DFT results

## trigonal ZrPt3Se5Te3 in P3m1, neutral vacancy on the Se sublattice (V_Se) (site 3 of 5), 36-atom cell, from the pure elements
DFT (LDA) results
remark: doubtful: it includes the strain energy of another functional's geometry
formation energy: 2.10 eV